Calculated properties

defect complex V_O + 2 H near the heterointerface of an amorphous HfO2 film on amorphous InGa3Zn2O8, 0.1 Å into the amorphous HfO2 from interface 2
functional: r²SCAN
remark: one site in one model; one charge is only metastable; the glass itself may hold the carrier; the passivant doesn't stay bonded at the defect; includes a wider rearrangement of the stack; the same calculation in HSE06 missed its lab check
transition level above valence band of amorphous InGa3Zn2O8 (+4/+2): 2.00 eV

AlP (F-43m), slip by 1/2[110] on (001), between atomic planes 1.37 Å apart
functional: HSE06 on r²SCAN geometries
remark: not checked against measurements
unstable stacking fault energy (relaxed only along the normal): 2804 mJ/m²

SiHF3* dissociation to SiHF2* + F* at the (211) surface of rhodium
functional: harmonic transition-state theory on RPBE//rev-vdW-DF2
remark: it probably has a faster way to split; DFT didn't follow the whole path; the reactant is unbound in this method, so this means little
log10 of the forward rate constant in s⁻¹ (200 °C): 3.0
log10 of the forward rate constant in s⁻¹ (300 °C): 4.6
log10 of the forward rate constant in s⁻¹ (400 °C): 5.7

SiMe2(NMe2)2 adsorbed on a free monolayer of MoS2, coverage 0.72 per nm², intact
functional: ωB97M-V//r²SCAN+rVV10
remark: not checked against measurements
adsorption energy (negative if bound): -0.67 eV